{"formula": "Ba3NiO4", "sg": "R-3c", "case": "+2.4% uniaxial strain along [11-20], other dimensions held", "xc": "MACE-MPA-0+D3(BJ) (machine-learned potential)", "remark": "without LO-TO splitting", "highest Γ-point phonon frequency [cm⁻¹]": 458}
{"formula": "Li2BaCaAs2", "sg": "#164", "case": "keeping the Li2BaCaP2 lattice", "xc": "LDA", "remark": "without LO-TO splitting", "highest Γ-point phonon frequency [cm⁻¹]": 443}